First-principles data

Ti_{Al} in zinc-blende AlAs (F4̄3m) was studied in DD-RSH-CAM, where its transition level above valence band (+1/0) equals 0.53 eV, its transition level below conduction band (+1/0) equals 1.71 eV, its transition level above valence band (0/-1) equals 1.76 eV and its transition level below conduction band (0/-1) equals 0.49 eV.
Y_{La} in La₃YO₆ (Ia3̄) was studied in r2SCAN with HSE06 band edges, where its transition level above valence band (+2/+1) equals 0.34 eV and its transition level below conduction band (+2/+1) equals 4.18 eV.